Calculated properties

Calculations on dissolved Fe in Re in P63/mmc with optB86b-vdW on r2SCAN geometries (remark: the same calculation in r2SCAN missed its lab check on differences between solutes) yield an activation energy for vacancy-mediated diffusion at equilibrium, referenced to the most stable site of 4.93 eV.
Calculations on the reaction Zr* + 4 F* + 2 SiBr4(g) → Zr vacancy + ZrF2Br2(g) + 2 SiFBr3(g) at a top Zr atom (originally bonded to 6 F) on amorphous ZrF4 model (1.39 nm² cell) with RPBE//r2SCAN+rVV10 (remark: r2SCAN+rVV10 missed its lab check on which materials etch; one site of one small amorphous model) yield a ΔE_rxn per atom removed (overall reaction) of 0.89 eV.
Calculations on W diffusing by the vacancy mechanism in cubic Al in Fm-3m (on Al's site, paired with a vacancy of Al) with r2SCAN yield a magnetic moment of W in the lowest-energy state of 0 μ_B, a relaxation volume Ω_rel of the lowest-energy state of -7.7 Å3 and a minimum W-Al distance in the ground state of 2.77 angstrom.
Calculations on the reaction Al(Me-amd)(CH3)* → Al(Me-amd)* + CH3* on Al/Cu-terminated θ-CuAl2(101) (Me-amd: N,N'-dimethylacetamidinate) with RPBE//rev-vdW-DF2 yield an Ea from the adsorbed reactant of 0.41 eV.
Calculations on an O atom (bonded to 1 In and 2 Ga; 3.10 Å from the defect) at an O vacancy (charge 0; the missing O was bonded to 2 Ga and 1 Zn; nearest metals Ga at 1.3 Å, Zn at 1.9 Å, Ga at 2.7 Å, Zn at 2.8 Å and In at 3.4 Å) in amorphous 2:1:2 indium-gallium-zinc oxide with r2SCAN (remark: not checked against measurements; a learned potential made the glass; includes a lasting rearrangement of the glass; with the core hole its sign may differ) yield a ΔEB(O 1s, initial state) with respect to the pristine-film O average of 0.09 eV and an initial-state oxygen 1s core-electron binding energy minus that of the same atom without the defect of -0.15 eV.
With ωB97M-V/C-PCM//B3LYP-D4, we obtain for Si–As bond rupture of SiF3–AsH2, a Si:As cluster model, by water-solvated OH⁻ (3 further explicit waters, etchant at 1 mol/L, associative path) (remark: this method missed its lab check; in ωB97M-V/SMD it lies below a neighboring minimum, so is no barrier from that side) a ΔG‡ for H transfer via TS3 measured from the separated reactants at 25 °C of -52.1 kJ/mol and a fourth transition-state free energy with respect to infinitely separated reactants (hydrogen transfer, 25 °C) of -42.1 kJ/mol.
Calculations on a regular Si-Si bond with added S near the interface of SiO2 on Si(001) (0.2 Å into the amorphous SiO2 from interface 2) with HSE06 (remark: one site in one model; includes a wider rearrangement of the stack; not checked against measurements) yield a passivation reaction energy (negative if exothermic) exchanging atoms with orthorhombic S8 (Fermi level at mid-gap of Si) of 0.52 eV and a passivation energy E_pass (H2S in, H2 out, negative = exothermic) at midgap Fermi level of Si of 0.95 eV.
Calculations on interstitially incorporated Sb in amorphous Si3N4 (mean over cells' lowest sites) with r2SCAN+rVV10 on r2SCAN geometries (remark: not checked against measurements; a learned potential made the glass; the guest binds to a flaw of the glass in some cells; charge or spin leaves the guest in some cells) yield a charge-state transition level (0/−1) referenced to the VBM of 1.81 eV.
With HSE06 on r2SCAN geometries, we obtain for interstitially incorporated Co in amorphous ZnSnO3 (Fermi level at mid-gap) (remark: not checked against measurements; a learned potential made the glass; charge or spin leaves the guest in some cells; an electronic state is unsure; this method may prefer other sites) a charge state with the lowest formation energy of 2 e.
Calculations on a surface Ga atom (bonded to 3 As, and to N of the adsorbate; 0.6 Å below the adsorbate-free surface's top heavy atom) beside intact adsorbed NH3 on clean In0.5Ga0.5As(110) slab (coverage 0.69 per nm²) with PBEsol ΔSCF on r2SCAN+rVV10 geometries (remark: its lab check passed, but had no case like this; the alloy is an ordered stand-in; its calibration, in a metal, may not carry over) yield a BE(Ga 2p3/2) relative to E_vac of the surface prior to adsorption (single-line experimental calibration) of 1121.66 eV.
With r2SCAN+rVV10 on r2SCAN geometries, we obtain for the recoil ejection of WH from the surface of initially bare W(110), then modified (added H: 28.3 per nm²) (kick along the outward normal to the group WH as a whole, which has 10 W-W and 4 W-H bonds to the surface and whose W lies 1.73 Å below the highest atom, 0.85 nm² cell at 0 K) (remark: the same calculation in r2SCAN missed its lab check on differences between elements' cohesive energies) a rigid separation energy of neutral WH from the surface (no atoms relaxed) of 10.58 eV.
With PBEsol, we obtain for the band of the antisymmetric C-H stretch of CH3 bonded to C (2 modes per cell) at the reacting site after the step O-H* + Si(nPr)Cl3 → O-Si(nPr)Cl2* + HCl on HfO2(-111) (monoclinic, hydroxylated, terminal OH 2.3/nm², bridging OH 2.3/nm²) (1.3 nm² cell) (remark: not checked against measurements; the product may have lower forms; rough, from few k-points) an in-plane IR intensity per cell (x + y) of 72 km/mol.
With HSE06 on r2SCAN geometries, we obtain for an O atom (bonded to 4 Zn; 2.99 Å from the defect) at an O vacancy (charge +2; the missing O was bonded to 1 In, 1 Ga and 2 Zn; nearest metals Zn at 2.1 Å, Zn at 2.3 Å, In at 2.4 Å, Ga at 2.4 Å and Zn at 3.3 Å) in amorphous 2:1:3 indium-gallium-zinc oxide (remark: such values missed their lab check; a learned potential made the glass) a NQCC C_Q for ¹⁷O of -1.89 MHz.
Calculations on the Sr_Hf-W_Hf associate in ZrHfO4 in Pc (polar orthorhombic phase, Hf and Zr in alternate (001) planes, charge -2, spin 1, about C1 symmetry) with PBEsol on HSE06 geometries yield a net spin magnetization summed over all Hf sites of 0.03 electrons, a net spin magnetization summed over all O sites of 0.48 electrons, a net spin magnetization summed over all Sr sites of 0.00 electrons, a net spin magnetization summed over all W sites of 1.36 electrons and a net spin magnetization summed over all Zr sites of 0.12 electrons.
With r2SCAN+rVV10, we obtain for a top Al atom (originally bonded to 3 F and 3 O) carrying 1 PMe3 on fluorinated alpha-Al2O3(0001), 10.2 F/nm² (in a rebuilt form of the surface, 1.37 nm² cell) (remark: a state may be metastable; the surface has many rebuilt forms, and lower ones may exist) an outward displacement of the Al atom of 0.10 angstrom.
With RPBE + dilute-defect thermodynamics with r2SCAN vibrations, we obtain for the point defect Ti_i in tetragonal TiAl3 in I4/mmm (Ti-Al dumbbell on Al's site, oriented about ⟨001⟩, D022 structure) (remark: not checked against measurements) a base-10 logarithm of the equilibrium number of defects per lattice site at 400 °C in the stoichiometric compound of -30.7, a log10 of the equilibrium defect concentration per lattice site at 400 °C with 0.2 at.% excess Al of -35.4 and a log10 of the equilibrium defect concentration per lattice site at 400 °C with 0.2 at.% excess Ti of -26.1.
With r2SCAN, we obtain for a Ga atom (bonded to 5 O; to 6 O without the defect; 3.50 Å from the defect) at interstitial H (charge -1; as a hydroxyl; nearest metals Zn at 2.2 Å, Zn at 2.5 Å, Ga at 2.7 Å, Ga at 2.8 Å and Ga at 3.0 Å) in amorphous Ga-Zn oxide (Ga:Zn = 1:1) (remark: not checked against measurements; a learned potential made the glass; metals trap two of the electrons; without the cell's charged background, about 0.2 eV higher per unit of positive charge; with the core hole its sign may differ) a ΔEB(Ga 1s, initial state) with respect to the pristine-film Ga average of 0.13 eV and an initial-state gallium 1s core-electron binding energy minus that of the same atom without the defect of 0.09 eV.
With HSE06, we obtain for a vacancy on the Ga site near the interface of Si3N4 on both polar surfaces of Al0.25Ga0.75N (3.2 Å into the Al0.25Ga0.75N from interface 1, the metal face, (0001), of Al0.25Ga0.75N against Si3N4, at a site bonded to 4 N) (remark: one site in one model; a metastable level; a broken-symmetry spin state; this method missed its lab check) a Fermi level position above the Al0.25Ga0.75N VBM where the stable charge state changes between +1 and 0 of 0.92 eV, a trap level (+1/0) below EC of Al0.25Ga0.75N of 2.80 eV, a +1/0 CTL referenced to the VBM of amorphous Si3N4 of 0.14 eV and an Ec − E(+1/0), amorphous Si3N4 of 4.30 eV.
Calculations on the C_Si-C_Si associate in beta-Si3N4 (net spin 1 μB at charge +1 and 0 μB at charge 0, in a metastable form at charge 0) with r2SCAN (remark: the pair isn't bound at some charges; this method missed its lab check) yield a charge-state transition level (+1/0) referenced to the VBM of 0.78 eV and a charge-state transition level (+1/0) under the CBM of 4.20 eV.
Calculations on the reaction Ir(cod)(Cp)* → Ir(cyclo[CCHCHCHCH])(cod)* + H* on Ir(211) precovered with 7.7 O per nm² (1.82 nm² cell, cod: 1,5-cyclooctadiene) with r2SCAN+rVV10//rev-vdW-DF2 (remark: the same calculation in rev-vdW-DF2 missed its lab check on clean surfaces' barriers; the barrier may be too low, as DFT didn't follow the whole path; any barrier to entering the layer is left out) yield an energy of the activated complex relative to the reactant in the gas phase of -1.85 eV.
With LAK with a full core hole on r2SCAN geometries, we obtain for an O atom (neighbours Ga at 1.93 Å (which has 4 O), Ga at 1.97 Å (4 O), Zn at 2.05 Å (4 O), Ga at 2.08 Å (4 O); 2.69 Å from the defect) at an O vacancy (charge +2; the missing O was bonded to 2 Ga and 2 Zn; nearest metals Ga at 2.1 Å, Zn at 2.4 Å, Zn at 2.8 Å, Ga at 3.0 Å and Zn at 3.4 Å) in amorphous ternary oxide containing gallium and zinc in a mole ratio of 1 to 2 (1 eV broadening, energy scale calibrated to ZnO's measured peak) (remark: such values missed their lab check; a learned potential made the glass; includes a lasting rearrangement of the glass) a X-ray absorption onset E_onset at the O K edge (0.25 Mb criterion) of 532.95 eV, a centroid energy of the O K-edge absorption spectrum between 528 and 548 eV of 538.46 eV, a 1st peak energy in O K-XANES (of 3 peaks) of 534.7 eV, an E_peak (O K-edge XAS, 2nd of 3 peaks) of 537.2 eV and an O K-edge photoabsorption peak location (no. 3 of 3) of 545.8 eV.
With HSE06+D3(BJ)//r2SCAN+rVV10, we obtain for an adsorbed manganese cluster of 2 atoms on single-layer MoSe2 (unreacted with the surface) (remark: the same calculation in r2SCAN+rVV10 missed its lab check; rests on an intact structure that is metastable against reacting with the surface) an E_upright/heaped − E_flat of 1.11 eV.
Calculations on B at a vacancy trap on the N sublattice of tetragonal Ti2CN in I4_1/amd (B next to 6 Ti, one C atom moved from its own site to a site of N) with PBEsol on rescaled r2SCAN geometries (remark: not checked against measurements) yield a binding energy of interstitial boron to the vacancy excluding ZPE (positive for attraction) of 3.11 eV and an Eb(B–vacancy) for interstitial B (positive = bound, incl. r²SCAN ZPE) of 3.13 eV.
With r2SCAN with HSE06 band edges, we obtain for interstitial Co in PbZrO3 in Pbam (in the growth that favours it most, with chemical potentials relative to the elements of 0 eV for Co) (remark: a lower state may be missing; not checked against measurements) a defect formation energy at the valence band maximum (q = -3) of 12.92 eV and a formation energy with the Fermi level at midgap of 1.08 eV.
With PBEsol on HSE06 geometries, we obtain for the point defect Mo_Zn in wurtzite ZnO (charge +3, spin 1/2, about Cs symmetry, nucleus: O with 1 Mo at 1.86 Å and 3 Zn at 2.10 to 2.20 Å, 1.86 Å from the atom with the most spin, mean of 2 alike) an a_iso(¹⁷O) of -0.56 MHz, an anisotropic ¹⁷O hyperfine coupling constant b (A∥ = a + 2b) of -8.83 MHz, a ¹⁷O quadrupolar coupling constant CQ of 2.34 MHz and a site spin magnetisation (Voronoi-cell integration) of 0.054 electrons.
With ωB97M-V/SMD//B3LYP-D4, we obtain for the second transition state for Si–Ge bond breaking in aqueous SiGe etching by H2O with the aid of NH3 (cluster model SiH3-GeH3) (3 further explicit waters, etchant at 1 mol/L, direct path with no adduct; at this point: H transfer) an intrinsic atomic orbital (IAO) charge on the Si center of 1.01 e and a leaving Ge atom charge (IAO) of -0.12 e.
Calculations on the reaction Ni* + Cl* + HBr(g) → NiBr* + HCl(g) at the added Ni atom (originally bonded to 4 Cl) on NiCl2(10-14) with one added NiCl2 unit (1.44 nm² cell) with RPBE//r2SCAN+rVV10 (remark: not checked against measurements; its electronic state is in doubt) yield a reaction energy ΔE for taking up the ligand of -0.17 eV.
With binary-encounter-Bethe (BEB) theory on G0W0 levels//ωB97X-D3(BJ), we obtain for gaseous InMe(acac) (name: (acetylacetonato)(methyl)indium) (remark: not checked against measurements) a total electron ionization cross section at 50 eV of 22.1 Å², a total electron ionization cross section at 70 eV of 23.6 Å², a total electron ionization cross section at 100 eV of 23.3 Å², a total electron ionization cross section at 200 eV of 19.0 Å², a total electron ionization cross section at 500 eV of 11.4 Å² and a total electron ionization cross section at 1000 eV of 7.02 Å².
With PBE0-D3(BJ)/SMD//B3LYP-D4, we obtain for HF attack on the phosphosilicate glass (PSG) model cluster PO(OH)2-OSi(OH)3 in water with rupture of the P–O bond (3 further explicit waters, etchant at 1 mol/L, associative path) (remark: this method missed its lab check) a free energy of the pre-reaction complex with respect to the isolated reactants at 25 °C of -22.6 kJ/mol.
Calculations on the point defect As_O in bixbyite In2O3 (charge +3, As relaxed off the site, like an interstitial beside a vacancy, no free-carrier scattering, 1e20 defects/cm³) with PBEsol (partly with r2SCAN force constants) + T-matrix and Boltzmann transport (remark: the same calculation in r2SCAN missed its lab check on dopants that give free carriers; the defect's scattering is probably a little low) yield a lattice thermal conductivity κL at 300 K including only the force-constant perturbation of the defect of 7.17 W/(m·K).
With r2SCAN+rVV10, we obtain for layered hexagonal phase of GaN containing beryllium at 16.7% and silicon at 16.7% of the cation sites, constrained to stay flat (stress-free, one quasi-random Ga32Be8Si8N48 cell) an effective CN of N of 3.2 and a mean bond length of nitrogen atoms of 1.841 angstrom.
Calculations on a Ga atom (bonded to 5 O at 1.84 to 2.09 Å) in amorphous ternary oxide containing gallium and zinc in a mole ratio of 5 to 1 (defect-free, quenched sample 8) with LAK on r2SCAN geometries (remark: such values missed their lab check; a learned potential made the glass) yield a ⁷¹Ga NMR quadrupolar coupling parameter C_Q of -15.4 MHz.